DFT results

crystal & space group & system & functional & remark & result & observed \\
\hline
Al2SiS & I-42d & under uniaxial strain of +1% in the [100] direction & HSE06 hybrid DFT & - & calculated band gap 1.78 eV & - \\
Na3MnH6 & R-3 & under biaxial strain of -3.6% in the (11-20) plane & r2SCAN+rVV10 & - & magnetic moment 0.20 μB per atom & - \\
KGaSnSeS3 & P1 & - & HSEsol & - & calculated smallest direct gap 3.027 eV; hole mass (harmonic mean over directions) 0.988 m_e; shear modulus (Hill average) 10.13 GPa; Young's modulus (Hill average) 25.71 GPa; Poisson's ratio (Hill average) 0.269; longitudinal speed of sound in a polycrystal 3.074 km/s & - \\
Sn4ZrS4Se6 & P3m1 & - & HSE06+D3(BJ) & - & calculated band gap 1.34 eV & - \\
BaSrMgB2S6 & Cm & - & r2SCAN+D3(BJ) & doubtful & hole mass (harmonic mean over directions) 0.708 m_e & - \\
Zr2NiIn & P4/mmm & - & optB86b-vdW & - & formation energy -0.35 eV per atom & - \\
BeZn5S4Te2 & P3m1 & - & HSE06 hybrid DFT & - & calculated smallest direct gap 1.310 eV & - \\
ordered CdS0.25Se0.5Te0.25 & P-4m2 & - & PET-OMAD-S (machine-learned potential) & - & formation energy -0.52 eV per atom & - \\
ordered MgSn0.5Si0.5As2 & I-4 & - & PBEsol+D3(BJ) & - & formation energy -0.24 eV per atom & - \\
MnAu2 & I4/mmm & - & DFT-LDA & - & density of states within about 0.2 eV of the Fermi level 0.333 states/eV per atom; mean Fermi velocity 7.254 10⁵ m/s; spin polarisation near the Fermi level -6.91 %; largest spin moment on one atom 3.572 μB & ordered moment 3.04 μB (tetragonal, for Mn, 290 K) \\
SiGe3O8 & P1 & - & HSE06 hybrid DFT & - & highest zone-centre vibration of the computed cell 1066 cm⁻¹; energy of mixing from SiO2 and GeO2 in the I-4 structure 6.896 meV/atom & - \\
Ba2MgBi2 & Cmc21 & - & DFT (PBEsol) & without LO-TO splitting & highest zone-center phonon 217 cm⁻¹ & - \\
SrPt2Zn3 & P6/mmm & - & DFT (PBEsol) & - & lattice constant a 5.514 Å; lattice constant c 4.088 Å; density 10.40 g/cm³; mean distance to the nearest neighbour 2.689 Å & - \\
TiVN & P4/nmm & - & r2SCAN meta-GGA & - & resistivity from phonons at 300 K (in the basal plane) 14.32 μΩ cm; resistivity from phonons at 300 K (along c) 22.13 μΩ cm; electron-phonon coupling constant λ 0.339; electrons' mean free path at 300 K 7.962 nm & - \\
Sn3Ge4S3Se4 & R3m & - & r2SCAN meta-GGA & doubtful: it relaxed to a cell whose proportions differ from the given one's by over 8% & volume 24.7 Å³ per atom & - \\
Ni2Al & Fd-3m & - & PBEsol+SOC & - & calculated band gap 0.00 eV & - \\